DFT results

low-quartz SiO2 (0001) surface capped with F at 9.7 atoms per nm², etch step (*O)SiF3 + H2O(g) → *OH + SiF3(OH)(g) (H2O breaking the last Si-O back bond; once the site has reacted with 1 HF), A_cell = 1.44 nm²
functional: rev-vdW-DF2//r2SCAN+rVV10
remark: r2SCAN+rVV10 missed its lab check on barriers
ΔE‡ relative to the adsorbed reactants: 1.05 eV
transition state energy E_TS referenced to the free reactants: 0.77 eV
E(TS) − E(adsorbed products): 1.11 eV